DFT results

[r2SCAN] triclinic K4(H3PO4)(HSO4)2(SO4) (P1): electron effective mass along a direction 22° from [01−1] = 0.53 m_e, electron effective mass along a direction 23° from [1−1−1] = 0.56 m_e, electron effective mass along a direction 22° from [101] = 0.58 m_e
[r2SCAN] monoclinic NaTlMg2Cl8 (P2/m): electron effective mass along a direction 5° from [10−1] = 0.69 m_e, conduction-band effective mass along b = 0.93 m_e, electron effective mass along a direction 8° from [101] = 0.99 m_e
[r2SCAN] monoclinic CeMg4N4 (C2/m): conduction-band effective mass along b = 4.8 m_e, m_e* at 4° from the ab-plane normal = 8.7 m_e, electron effective mass m_e* at 4° from a = 14 m_e
[r2SCAN] monoclinic NaCoZrSe3 (P2_1/m): conduction-band effective mass along b = 0.32 m_e, m_e* (⊥ bc) = 0.66 m_e, c-axis electron effective mass = 2.0 m_e